DFT results

Task: estimate the r²SCAN+rVV10 result for a Zr atom (bonded to 4 Cl, and to 3 O of the surface) of intact adsorbed ZrCl4 on hydroxylated anatase TiO2(001), with 4.7 terminal OH per nm² (coverage 0.78 per nm²) (remark: the real surface's full reconstruction is left out).
Answer: minimum Zr–Cl bond length 2.40 Å, longest Zr–Cl bond length 2.66 Å, d_min(Zr_ads–O_surf) 2.12 Å, maximum bond length r_max(Zr–O_surf) 2.20 Å and vertical offset Δz from the highest non-H atom of the pre-adsorption surface 0.4 Å

Task: estimate the r²SCAN+rVV10 result for a Zr atom (bonded to 4 Cl, and to 2 F of the surface) of intact adsorbed ZrCl4 on Si(100)-(2×1), with one F on each dimer atom (coverage 0.85 per nm²) (remark: at best metastable, as a reacted form is lower).
Answer: minimum Zr–Cl bond length 2.32 Å, longest Zr–Cl bond length 2.36 Å, d_min(Zr_ads–F_surf) 2.65 Å, maximum bond length r_max(Zr–F_surf) 2.68 Å and vertical offset Δz from the highest non-H atom of the pre-adsorption surface 1.5 Å